Computed values

When the reaction Si-H + H2O → Si-OH + H2 of one molecule with one Si-H bond in Si36N22C28H54 model of a-SiCN:H at 39 at% H (at one 1.49 Å bond picked as typical, with the attacked Si bonded to 1 H, 1 N and 2 C, and the leaving H to 1 Si, in the product) is calculated with r2SCAN+rVV10 (remark: the glass is a bond-switching model), the Si–O distance (attacked atom to the molecule's O) is 1.66 Å.
When the reaction Si-CH3 + H2O → Si-OH + CH4 of one molecule with one Si-CH3 bond in OSG (SiCOH) with one methyl group per Si atom (modeled as Si22C22O33H66) (product configuration for scission of one 1.84 Å bond selected as typical, originally with 3 O and 1 C on the attacked Si and 3 H and 1 Si on the outgoing C, whose other bonds lay at 109°, 111° and 113° to it) is calculated with r2SCAN+rVV10 (remark: the glass is a bond-switching model), the Si–O distance (attacked atom to the molecule's O) is 1.63 Å.